Calculated properties

monoclinic Sc4N2O3 (space group C2/m) by PBEsol → cell volume per atom 12.2 Å3/atom
monoclinic CsKLi4LaAcAs4 (space group Cm) by PET-MAD-S 1.6 (machine-learned potential) → polycrystalline shear modulus in the Voigt-Reuss-Hill approximation 23.08 GPa, Hill-averaged Young's modulus 54.70 GPa, highest Γ-point phonon frequency of the simulation cell 387.2 cm⁻¹, polycrystalline Poisson's ratio ν (Hill average) 0.185, aggregate compressional wave velocity VP 3.643 km s⁻¹, transverse sound velocity vt of the polycrystalline aggregate 2.264 km s⁻¹